An O atom (bonded to 3 In; to 4 In without the defect; 2.84 Å from the defect) at an O vacancy with one H 3.8 Å away (charge -1; as H on metal; the missing O was bonded to 3 In; the metals nearest to the vacant site are In at 1.8 Å, In at 1.9 Å, In at 2.2 Å, In at 3.5 Å and In at 3.5 Å) in In2O3 in the amorphous phase was studied in r2SCAN (remark: such values missed their lab check; a learned potential made the glass; it may ionize in a larger cell; metals trap two of the electrons, and in HSE06 such forms are almost never as stable as charge +1), where its oxygen-17 quadrupolar coupling C_Q equals 4.92 MHz and its EFG asymmetry parameter η equals 0.64. The reaction Al* + 3 F* + 3 Zn(C2H5)2(g) → Al vacancy + Al(C2H5)3(g) + 3 ZnF(C2H5)(g) at a top Al atom (originally bonded to 6 F) on 6-fold site of α-AlF3(01-12) (cell area 1.92 nm²) was studied in r²SCAN+rVV10 (remark: this method missed its lab check on which materials etch), where its overall reaction energy per removed atom equals 8.07 eV.